crystal, symmetry, system, theory, remark, result
Sc2O2Te, "I4/mmm, no. 139", -, DFT-PBE, without LO-TO splitting, highest zone-center phonon 538 cm-1
ordered CdS0.6Se0.4, "R3m, no. 160", "ε_[0001] = +0.75%, uniaxial", Stillinger-Weber (force field), -, "energy relative to the unstrained cell 0.478 meV/atom; uniaxial stress, positive in tension 0.682 GPa"